First-principles data

According to MGGAC, monoclinic CaAg2Cl4 [C2/m] has a conduction-band effective mass of 0.50 m₀. According to TASK, K2MgGeS4 [I-42m] has a conduction-band effective mass of 0.89 m₀. At the HSE06+D3 level, C2H6Hg [P21/c] (at 0.5 GPa) shows a conduction-band effective mass of 0.95 m₀. According to GGA-PBEsol, Ag2CdZn3Ga2S8 [P1] (-3% uniaxial strain along [010]) has a conduction-band effective mass of 0.15 m₀. According to MS2, tetragonal ZnNa2SiSe4 [I-4] (under 6 GPa pressure) has a conduction-band effective mass of 0.23 m₀. At the r²SCAN level, orthorhombic GaZnF5 [Immm] shows a conduction-band effective mass of 0.45 m₀. According to LDA+SOC, zincblende BeTe (under biaxial strain of +0.8% in the (111) plane) has a conduction-band effective mass of 0.35 m₀. According to GGA-PBEsol, rhombohedral AuBa2N [R-3m] has a conduction-band effective mass of 0.20 m₀.